First-principles data

| Formula | Space group | Method | Remark | Result |
|---|---|---|---|---|
| AlAsS3 | C2/m | r2SCAN+rVV10 | - | maximum phonon frequency 499 1/cm; highest zone-center longitudinal optical phonon frequency 499 1/cm; first moment of the normalized phonon density of states 243 1/cm; Debye temperature from the first moment of the phonon density of states 467 K; widest gap in the phonon density of states 19 1/cm; E_ZPE 45.2 meV atom⁻¹ |
| CoPdP | P4/nmm | r2SCAN meta-GGA | - | maximum phonon frequency 449 1/cm; first moment of the normalized phonon density of states 232 1/cm; Debye temperature from the first moment of the phonon density of states 446 K; widest gap in the phonon density of states 33 1/cm; E_ZPE 43.2 meV atom⁻¹; heat capacity per unit mass at constant volume and 298 K 0.337 J/g·K |
| ZrCoP | Pnma | r2SCAN meta-GGA | may be too low, without LO-TO splitting | maximum phonon frequency 417 1/cm |
| β-iron selenide | P4/nmm | r2SCAN+rVV10 | may be too low, without LO-TO splitting | maximum phonon frequency 282 1/cm |
| CsHoSiS4 | P212121 | r2SCAN+rVV10 | - | maximum phonon frequency 589 1/cm; highest zone-center longitudinal optical phonon frequency 589 1/cm; first moment of the normalized phonon density of states 221 1/cm; Debye temperature from the first moment of the phonon density of states 424 K; widest gap in the phonon density of states 95 1/cm; E_ZPE 41.1 meV atom⁻¹ |
| Mg2TiSiN4 | Pmn21 | r2SCAN meta-GGA | - | maximum phonon frequency 927 1/cm; highest zone-center longitudinal optical phonon frequency 927 1/cm; first moment of the normalized phonon density of states 475 1/cm; Debye temperature from the first moment of the phonon density of states 912 K; widest gap in the phonon density of states 16 1/cm; E_ZPE 88.4 meV atom⁻¹ |
| BaAu2GeS4 | I222 | r2SCAN+rVV10 | - | maximum phonon frequency 388 1/cm; highest zone-center longitudinal optical phonon frequency 388 1/cm; first moment of the normalized phonon density of states 180 1/cm; Debye temperature from the first moment of the phonon density of states 345 K; widest gap in the phonon density of states 55 1/cm; E_ZPE 33.5 meV atom⁻¹ |
| HfNbO4 | P21/c | r2SCAN meta-GGA | has imaginary modes; may be too low, without LO-TO splitting | maximum phonon frequency 755 1/cm |